α-Ta, (001) plane strained biaxially by +0.5% by PBEsol -> ρ 16.92 g/cm^3, mean nearest-neighbour (NN) spacing 2.847 angstrom, shortest bond length from Ta to its first coordination sphere 2.847 angstrom, maximum first-shell bond length around tantalum 2.847 angstrom, out-of-plane strain normal to (001) -0.647 %; vs measured: unstrained Ta (bcc, Im-3m): density = 16.68 g/cm³
Ga$_4$PN$_3$ [No. 215] by PBEsol -> ρ 5.479 g/cm^3, mean nearest-neighbour (NN) spacing 2.032 angstrom, lattice constant a 4.742 angstrom, mean Ga-site bond distance (CN = 4) 2.058 angstrom
SnTiSr$_2$O$_6$ [No. 123] by PBE -> ρ 5.582 g/cm^3, mean nearest-neighbour (NN) spacing 2.154 angstrom, lattice constant a 5.681 angstrom, lattice parameter c 4.035 angstrom, mean Sr-site bond distance (CN = 12) 2.845 angstrom
BiFePb$_2$O$_6$ [No. 123] by PBEsol -> ρ 9.472 g/cm^3, mean nearest-neighbour (NN) spacing 2.111 angstrom, lattice constant a 4.104 angstrom, lattice parameter c 8.068 angstrom, mean Bi-site bond distance (CN = 6) 2.100 angstrom
alpha-quartz GeO$_2$ by PBEsol -> ρ 4.251 g/cm^3, mean nearest-neighbour (NN) spacing 1.752 angstrom, lattice constant a 4.988 angstrom, lattice parameter c 5.691 angstrom, mean Ge-site bond distance (CN = 4) 1.755 angstrom; vs measured: density = 4.228 g/cm³ (hexagonal, α-quartz type), a = 4.98 Å (quartz)
AlN [P63/mmc], started as P63/mmc by PBEsol -> ρ 3.903 g/cm^3, mean nearest-neighbour (NN) spacing 2.062 angstrom, lattice constant a 2.827 angstrom, lattice parameter c 5.039 angstrom, smallest separation between any aluminum atom and another atom 2.062 angstrom; vs measured: AlN (phase not stated): density = 3.26 g/cm³ (298 K, hexagonal)
cubic PbZrO3 [Pm-3m] by r2SCAN -> ρ 7.982 g/cm^3, mean nearest-neighbour (NN) spacing 2.253 angstrom, lattice constant a 4.162 angstrom, smallest separation between any lead atom and another atom 2.943 angstrom; vs measured: density = 7.9826 g/cm³ (cubic perovskite, 520 K, X-ray density from lattice constant), a = 4.161 Å (cubic perovskite, 520 K)
ordered InAs$_{0.75}$P$_{0.25}$ [No. 215], +2.25% strain applied along the [001] axis by PBE -> ρ 5.151 g/cm^3, mean nearest-neighbour (NN) spacing 2.633 angstrom, shortest bond length from In to its first coordination sphere 2.610 angstrom, maximum first-shell bond length around indium 2.672 angstrom, average transverse strain -0.768 %